[DFT (r2SCAN)] CuZr6C4 (space group Cmcm): average imaginary part of the interband relative permittivity (800–2500 nm) = 31
[DFT (r2SCAN)] AuRuNb2 (space group P4/mmm): average imaginary part of the interband relative permittivity (800–2500 nm) = 44
[DFT (r2SCAN)] Ru2YbSi2 (space group I4/mmm): average imaginary part of the interband relative permittivity (800–2500 nm) = 31
[r2SCAN+rVV10] BiPd2La2 (space group P4/mbm): average imaginary part of the interband relative permittivity (800–2500 nm) = 28
[DFT (r2SCAN)] Al3Pt2NiZrHf2 (space group Amm2): average imaginary part of the interband relative permittivity (800–2500 nm) = 27
[DFT (r2SCAN)] Ba2Pd3As (space group Pmm2): average imaginary part of the interband relative permittivity (800–2500 nm) = 19
[DFT (r2SCAN)] Mo8WV3 (space group Immm): average imaginary part of the interband relative permittivity (800–2500 nm) = 35
[DFT (r2SCAN)] SnZrTe (space group I4/mmm): average imaginary part of the interband relative permittivity (800–2500 nm) = 14
[DFT (r2SCAN)] Pd8YP2 (space group C2/m): average imaginary part of the interband relative permittivity (800–2500 nm) = 43
[DFT (r2SCAN)] ZnAuPd6 (space group P4/mmm): average imaginary part of the interband relative permittivity (800–2500 nm) = 37
[DFT (r2SCAN)] Zr3HfAs2P2 (space group P3m1): average imaginary part of the interband relative permittivity (800–2500 nm) = 34
[DFT (r2SCAN)] TiZr8 (space group I4/mmm): average imaginary part of the interband relative permittivity (800–2500 nm) = 33